Q: What does DFT-HSE06 give for tetragonal In15GaN16 (indium gallium nitride) (space group P-42m, tetragonal)?
A: The computed Eg^SOC is 0.60 eV.

Q: What does r2SCANh give for InVO4 (space group Cmcm)?
A: The magnetic moment is 0.00 μB/atom.

Task: estimate the DFT-r2SCAN result for orthorhombic intermetallic TiNiRh2 (space group Cmcm, orthorhombic).
Answer: magnetic moment 0.26 μB/atom

Task: estimate the DFT-r2SCAN result for tetragonal intermetallic MgNiGa5 (space group P4/mmm, tetragonal).
Answer: mean atomic volume 16.2 A^3/atom

Task: estimate the DFT-r2SCAN result for the (100) face of cubic Hf3ReOs2N (hafnium rhenium osmium nitride) (space group Fd-3m, cubic).
Answer: surface energy per unit area 3.00 J/m^2

Q: What does optB86b-vdW give for tetragonal Bi2SnO4 (bismuth tin oxide) (space group I4/mmm, tetragonal)?
A: The magnetic moment is 0.00 μB/atom.

Task: estimate the DFT-r2SCAN result for tetragonal intermetallic TiHg2 (space group I4/mmm, tetragonal).
Answer: magnetic moment 0.00 μB/atom

Q: What does DFT-r2SCAN give for triclinic OsSi2P4 (space group P1, triclinic)?
A: The density is 5.42 g/cm3, the energy above the lowest-energy combination of other phases is 101 meV atom⁻¹ and the atomisation energy per atom is 4.74 eV/atom.

Q: What does DFT-r2SCAN give for the (010) face of orthorhombic Rb3VO4 (rubidium vanadium oxide) (space group Pnma, orthorhombic)?
A: The surface energy per unit area is 0.34 J/m^2.

Q: What does DFT-r2SCAN give for orthorhombic intermetallic Mg4HfPd4Al (space group Cmmm, orthorhombic)?
A: The E_form is -0.65 eV/atom.

Experimentally, TiSe2 (P-3m1) has a density of 5.26 g/cm³ (hexagonal) and a cohesive energy of 4.49 eV per atom (heats of formation).
Q: What does r2SCAN+rVV10 give for 1T-TiSe2?
A: The density is 5.17 g/cm3, the energy above the lowest-energy combination of other phases is -41 meV atom⁻¹, the atomisation energy per atom is 4.74 eV/atom and the DOS at EF is 0.18 per eV per atom.

Task: estimate the r2SCAN, harmonic result for trigonal SrLa2Al3O9 (strontium lanthanum aluminum oxide) (space group P-3m1, trigonal).
Answer: lowest Γ-point optical phonon frequency (r2SCAN, negative if imaginary) 123 1/cm, highest Γ-point phonon frequency without LO-TO splitting (r2SCAN) 741 1/cm, lowest cell-doubling phonon frequency (r2SCAN, negative if imaginary) 83 1/cm, frequency of the leading phonon instability in r²SCAN (negative, 0 if no mode is unstable) 0 1/cm, highest lattice vibrational frequency from the r2SCAN meta-GGA 766 1/cm and average phonon frequency (r2SCAN) 356 1/cm

Task: estimate the DFT-r2SCAN result for the cubic intermetallic ThAl3 (211) surface (space group Pm-3m, cubic).
Answer: E_vac − EF 3.49 eV

Q: What does the study of doping limits (r2SCAN+rVV10, against HSE06's band edges) give for orthorhombic Pr4O3I4 (space group Pmm2, orthorhombic)?
A: The n-type dopability limit below the conduction-band minimum (CBM) is -0.21 eV.

Task: estimate the DFT-r2SCAN result for rhombohedral Mg3TlTe24O52 (space group R3, rhombohedral) (non-spin-polarized).
Answer: E_form -1.21 eV/atom

Task: estimate the DFT-r2SCAN result for tetragonal Ag2CdO4 (silver cadmium oxide) (space group I4_1/amd, tetragonal).
Answer: density 6.47 g/cm3, energy above the lowest-energy combination of other phases 117 meV atom⁻¹ and atomisation energy per atom 2.95 eV/atom

Q: What does r2SCAN+U give for the (100) face of monoclinic Ca2MnSnO6 (calcium manganese tin oxide) (space group P2_1/c, monoclinic)?
A: The surface energy per unit area is 1.43 J/m^2.

Q: What does LAK give for trigonal CrOF (space group P-3, trigonal)?
A: The computed Eg,dir − Eg (LAK) is 0.05 eV.

Task: estimate the r2SCAN+rVV10 result for tetragonal HfCs12SiTe2F16 (space group P4/mmm, tetragonal).
Answer: E_form -3.00 eV/atom

Q: What does r2SCAN+rVV10 give for monoclinic Sn6Nb5S16 (tin niobium sulfide) (space group Cm, monoclinic)?
A: The magnetic moment is 0.00 μB/atom.

Task: estimate the DFT-r2SCAN result for the (001) surface of Na2MgNb4O8 (space group P2/m).
Answer: IP 2.78 eV

Q: What does DFT-r2SCAN give for tetragonal GdAsO4 (space group P4/nbm, tetragonal)?
A: The G-modulus is 78 GPa and the E is 201 GPa.

Task: estimate the DFT-r2SCAN result for hexagonal Ti3C2Bi (space group P6_3/mmc, hexagonal).
Answer: B0 143 GPa

Task: estimate the DFT-r2SCAN result for the monoclinic In8Ge6BPO28 (10-1) surface (space group Cm, monoclinic) (remark: may be polar).
Answer: surface energy per unit area 1.13 J/m^2

Q: What does DFT-r2SCAN give for rhombohedral intermetallic Zr2Ta4Ni6Al (space group R-3m, rhombohedral)?
A: The magnetic moment is 0.00 μB/atom.

Task: estimate the DFT-HSE06 result for ScInO3 (space group Ibca).
Answer: computed VBM–CBM gap 4.17 eV

Task: estimate the r2SCAN+U result for TlCrO4Cl (space group P4/n).
Answer: computed Eg^dir 2.26 eV

Q: What does DFT-r2SCAN give for the (0001) face of trigonal Li3LaSb2 (lithium lanthanum antimonide) (space group P-3m1, trigonal)?
A: The IP is 3.40 eV.

Task: estimate the DFT-r2SCAN result for cubic Nb6CuTe (niobium copper telluride) (space group Pm-3, cubic).
Answer: magnetic moment 0.00 μB/atom

Task: estimate the DFT-r2SCAN result for the (10-11) face of rhombohedral LiCuZnTe2 (lithium copper zinc telluride) (space group R3m, rhombohedral) (remark: may be polar).
Answer: surface energy per unit area 0.32 J/m^2

Q: What does r2SCAN+rVV10 give for Sb4Te3 (space group R-3m)?
A: The magnetic moment is 0.00 μB/atom.

Task: estimate the DFT-r2SCAN result for cubic K2BiPaO6 (potassium bismuth protactinium oxide) (space group Fm-3m, cubic).
Answer: density 6.59 g/cm3, energy above the lowest-energy combination of other phases -14 meV atom⁻¹ and atomisation energy per atom 5.07 eV/atom